Q: What does GGA-PBEsol give for tetragonal ordered NiS₀.₅Se₀.₅ (P-4m2, tetragonal)?
A: The average DOS within approximately ±0.2 eV of the Fermi level is 0.519 states/eV per atom and the average vF is 1.922 10⁵ m/s.